First-principles data

When a free-standing (110) slab of monoclinic (P21/c) ZrO2 with 8 cation layers (with 1 × (O replaced by 2 F) on each face per 39 Å² cell) is calculated with PBEsol on r2SCAN+rVV10 geometries (remark: not checked against measurements), the surface energy γ (mean of both faces, relative to the crystal and free HF and H2O at 0 K) is 0.3 J/m2, the total energy referenced to the monoclinic (P21/c) bulk crystal and isolated HF and H2O at T = 0 K is 94.1 meV per cation, the ΔE per O → 2 F exchange vs. the bare slab (HF in, H2O out, negative if favorable) is -2.549 eV and the vacuum-level difference ΔE_vac between the two sides (absolute value) is 0.00 eV.
We ran ωB97M-V//r2SCAN+rVV10 on Mo(NtBu)2(NMe2)2 adsorbed on dried amorphous SiO2, with strained, exposed Si and 1.4 free OH per nm² (coverage 0.34 per nm², intact) (remark: the same calculation in r2SCAN+rVV10 missed its lab check; one small patch, and a learned potential made the glass; the surface is metastable, as it has a lower form) and found that its electronic adsorption energy ΔE_ads, exothermic negative is -3.57 eV.
We ran r2SCAN+rVV10 on rev-vdW-DF2 geometries on an ordered monolayer of the carboxylic acid C19H38O2 (R-COOH → RCOO* + ½ H2, R = octadecyl) on pristine (110) facet of Ta (3.72 molecules per nm², 2 per cell) (remark: not checked against measurements) and found that its surface work function prior to functionalisation is 5.02 eV.
We ran CCSD(T)//ωB97X-D3(BJ) on the gas-phase dissociation MoCl2(OH) → MoCl2 + OH (remark: not checked against measurements) and found that its 0 K bond dissociation energy is 4.30 eV.
We ran DFT (PBEsol) on polar orthorhombic (Pca21) ZrO2 with Ce on 12.5% of the cation sites (stress-free, one quasi-random Zr28Ce4O64 cell, single domain, axis 1 the long one and 3 along the polarization as counted from fluorite) (remark: not checked against measurements) and found that its piezoelectric coefficient d33 is -3.2 pm/V, its piezoelectric coefficient d31 is -1.4 pm/V, its piezoelectric coefficient d32 is -2.7 pm/V, its piezoelectric coefficient d15 is -2.1 pm/V, its piezoelectric coefficient d24 is 10.4 pm/V and its d33,f piezo coefficient of a clamped thin film (c-axis direction) is -4.67 pm/V.
We ran RPBE on Au adatom at a close-packed Mo(110) step (remark: the same calculation in r2SCAN+rVV10 missed its lab check on metal adatoms) and found that its atomic adsorption energy at the ascending step edge, relative to the free atom (negative if bound) is -3.374 eV.
We ran RPBE//PBE0-D3(BJ) on the gas-phase reaction AlClF2 → AlF2 + Cl (remark: not checked against measurements) and found that its ΔH_298K of reaction is 444.6 kJ/mol.
We ran r2SCAN-D4/SMD//B3LYP-D4 on the aqueous cleavage of the Si-N bond of Si(OH)3-NHSiH3 (a cluster model of silicon nitride) by F⁻ (3 further explicit waters, etchant at 1 mol/L, associative path) (remark: this method missed its lab check; in ωB97M-V/SMD it lies below a neighboring minimum, so is no barrier from that side) and found that its G(TS3, H transfer) − G(isolated reactants) at 25 °C is 45.7 kJ/mol.
When a C atom (in C2H6Pt; bonded to 3 H and Pt; one of 2 alike) of reacted Pt(MeCp)Me3 (split into C8H13Pt (on Si) and CH3 (on Si)) on bare Si(100) p(2×2) surface with tilted dimers (coverage 0.85 per nm²) is calculated with r2SCAN+rVV10 (remark: other products may be lower), the C-H bond distance is 1.09 Å, the C-Pt bond distance is 2.10 Å and the height above the topmost non-hydrogen atom of the adsorbate-free surface is 2.8 Å.
When the aqueous ligand exchange reaction [SiO2(OH)2]²⁻ + C2H4O2 → [SiO2(C2H3O2)(OH)]²⁻ + H2O (ligand, in any protonation state: acetate) is calculated with PBE0-D3(BJ)/SMD//B3LYP-D4 with 12 explicit outer waters (remark: not checked against measurements, and ωB97M-V/SMD's mean absolute error on binding constants is 1.8 log units), the log10(Keq) at T = 25 °C is -1.0.
We ran transition-state theory on rev-vdW-DF2//r2SCAN+rVV10 on the reaction PH3(g) + H* → PH2* + H2(g) (exchange with a surface group; the two bonds swap partners) at a surface Ge atom on hydrogen-passivated germanium (110) surface (1.36 nm² cell) (remark: not checked against measurements) and found that its log10 r (r in s⁻¹ per free site), from the gas phase at 1 Torr and 300 °C is -12.6, its log10 r (r in s⁻¹ per free site), from the gas phase at 1 Torr and 400 °C is -10.3 and its log10 r (r in s⁻¹ per free site), from the gas phase at 1 Torr and 500 °C is -8.5.
When NiAs-type PtSb (r2SCAN structure) is calculated with DFT (PBEsol), the ⟨vF⟩ is 8.88 ×10⁵ m/s.